Simulation summary

1. tetragonal ordered PdGe₀.₄Si₀.₆ [P4/mmm, no. 123], constrained to the Ru₅Ge₂Si₃ lattice: DFT (LDA) density of electronic states g(E) within roughly 0.2 eV on either side of the Fermi level 0.296 states/eV per atom
2. B2 PdAl: hybrid DFT (HSE06) density of electronic states g(E) within roughly 0.4 eV on either side of the Fermi level 0.252 states/eV per atom
3. TiTaSi4 [F222]: hybrid DFT (HSE06) E_f -0.6 eV atom⁻¹
4. rhombohedral ordered Cd₀.₄Hg₀.₆Te [R3m, no. 160], -3% (0001) biaxial strain, out-of-plane dimension fixed: hybrid DFT (HSE06) calculated band gap E_g 0.5 eV
5. Mg2NF [I41/amd]: PBEsol+U calculated band gap E_g 2.2 eV
6. rhombohedral lanthanum orthoferrite: PBEsol+DMFT largest paramagnetic-state d-shell local moment at long times 4.638 μ_B, largest instantaneous d-shell moment m_inst 4.670 μ_B
7. trigonal Ag₂HfCl₆ (silver hafnium chloride) [P3̄1m, no. 162]: vdW-DF2 (remark: doubtful) harmonic average of the effective mass of holes over crystal directions 1.929 m0
8. tetragonal ordered NiGa₀.₅Al₀.₅ [P4/mmm, no. 123]: revTPSS atomic volume 12 Å³/atom
9. orthorhombic intermetallic LaPdInGa₂ [F222, no. 22]: HISS calculated band gap E_g 0.0 eV
10. rock-salt indium(III) nitride, -2.4% (110) biaxial strain, out-of-plane dimension fixed: SOGGA calculated band gap E_g 0.3 eV [observed: unstrained InN (P63mc): band gap 0.7 eV (approximate)]
11. tetragonal MgFeO₂ (magnesium iron oxide) [P4/mmm, no. 123]: DFT (r2SCAN) (remark: doubtful: the run may have ended in a false, metastable or unconverged electronic or spin state; without LO-TO splitting) highest optical phonon frequency at Γ 478 cm⁻¹
12. tetragonal B₂PAs [P4̄m2, no. 115], +0.75% (100) biaxial strain: DFT-PBEsol lowest q = 0 optical phonon frequency ν_opt (minus sign if imaginary) 245.9 cm⁻¹